DFT results

DFT-r2SCAN predicts that CuAg2C3N3SeS2 in Cm has a directional harmonic mean hole mass ⟨1/m_h*⟩⁻¹ of 0.724 m_e, a maximum zone-centre vibrational frequency of the computational cell of 2202 1/cm and an enthalpy of mixing ΔH_mix from the Cm end members CuAg2C3N3S3 and CuAg2C3N3Se3 of -1.051 meV per atom. DFT-PBEsol gives K2HgBrCl3 in Cm (remark: doubtful) a directional harmonic mean hole mass ⟨1/m_h*⟩⁻¹ of 1.444 m_e. DFT-r2SCAN predicts that MgCd2Zn3Te6 in Cm has a directional harmonic mean hole mass ⟨1/m_h*⟩⁻¹ of 0.270 m_e. DFT-PBEsol predicts that BiTeF in R-3m has a directional harmonic mean hole mass ⟨1/m_h*⟩⁻¹ of 0.555 m_e, a VRH shear modulus G of 15.07 GPa, a Young's modulus (Voigt–Reuss–Hill average) of 41.64 GPa, a stiffness matrix element C11 of 89.76 GPa and a stiffness matrix element C12 of 41.14 GPa. DFT-r2SCAN gives Ca6S5 in C2/m (remark: doubtful) a directional harmonic mean hole mass ⟨1/m_h*⟩⁻¹ of 2.181 m_e. DFT-PBEsol predicts that Zn3Ga2O6 in R3m has a directional harmonic mean hole mass ⟨1/m_h*⟩⁻¹ of 0.942 m_e, a VRH shear modulus G of 48.99 GPa, a Young's modulus (Voigt–Reuss–Hill average) of 134.0 GPa, a stiffness matrix element C11 of 238.7 GPa and a stiffness matrix element C12 of 158.3 GPa. DFT-PBEsol predicts that CsKSeS in P3m1 (remark: doubtful) has a directional harmonic mean hole mass ⟨1/m_h*⟩⁻¹ of 1.815 m_e. r2SCAN-L gives CaCu2SeS in C2/m a directional harmonic mean hole mass ⟨1/m_h*⟩⁻¹ of 0.406 m_e. DFT-PBEsol predicts that chalcopyrite LiGaSe2 has a directional harmonic mean hole mass ⟨1/m_h*⟩⁻¹ of 0.430 m_e, a VRH shear modulus G of 17.07 GPa, a Young's modulus (Voigt–Reuss–Hill average) of 44.63 GPa, a stiffness matrix element C11 of 54.11 GPa and a stiffness matrix element C12 of 25.57 GPa. DFT-r2SCAN predicts that Al2Te2BrI in Cm has a directional harmonic mean hole mass ⟨1/m_h*⟩⁻¹ of 0.635 m_e. DFT-r2SCAN gives NaZnTeH in R-3m a directional harmonic mean hole mass ⟨1/m_h*⟩⁻¹ of 1.042 m_e. r2SCAN+SOC gives RbCsNa2SeS in Imm2 a directional harmonic mean hole mass ⟨1/m_h*⟩⁻¹ of 1.235 m_e. DFT-r2SCAN predicts that LaYSe3 in Fdd2 has a directional harmonic mean hole mass ⟨1/m_h*⟩⁻¹ of 0.717 m_e, a maximum zone-centre vibrational frequency of the computational cell of 218.0 1/cm and an enthalpy of mixing ΔH_mix from the Fddd end members La2Se3 and Y2Se3 of 19.49 meV per atom. optB88-vdW gives Be2CdZn2Se5 in R3m a directional harmonic mean hole mass ⟨1/m_h*⟩⁻¹ of 0.433 m_e. DFT-PBEsol gives TiSiC2 in Cm a directional harmonic mean hole mass ⟨1/m_h*⟩⁻¹ of 1.544 m_e, a VRH shear modulus G of 65.36 GPa, a Young's modulus (Voigt–Reuss–Hill average) of 176.0 GPa, a polycrystalline Poisson's ratio ν (Hill average) of 0.347 and an isotropic aggregate V_P of 8.816 km s⁻¹. DFT-r2SCAN gives NaScW2O8 in I-4 (remark: doubtful) a directional harmonic mean hole mass ⟨1/m_h*⟩⁻¹ of 2.103 m_e. DFT-r2SCAN gives BeCd2Zn5Se8 in R3m a directional harmonic mean hole mass ⟨1/m_h*⟩⁻¹ of 0.411 m_e. rev-vdW-DF2 predicts that Sr2SnS4 in P21/m has a directional harmonic mean hole mass ⟨1/m_h*⟩⁻¹ of 0.649 m_e. SOGGA predicts that MgCd3ZnTe5 in R3m has a directional harmonic mean hole mass ⟨1/m_h*⟩⁻¹ of 0.201 m_e. EV93 predicts that Y3NO3 in R-3m has a directional harmonic mean hole mass ⟨1/m_h*⟩⁻¹ of 1.075 m_e. DFT-PBEsol gives PbCd2Hg2Se5 in I-4m2 (remark: doubtful: the gap is so narrow that the bands may be inverted) a directional harmonic mean hole mass ⟨1/m_h*⟩⁻¹ of 0.117 m_e. mTASK gives CsAgF2 in R-3m (remark: doubtful) a directional harmonic mean hole mass ⟨1/m_h*⟩⁻¹ of 6.073 m_e. DFT-r2SCAN gives KAgZnSeS in P-1 a directional harmonic mean hole mass ⟨1/m_h*⟩⁻¹ of 0.616 m_e. MVS gives Li4BaAs2 in R-3m a directional harmonic mean hole mass ⟨1/m_h*⟩⁻¹ of 0.484 m_e.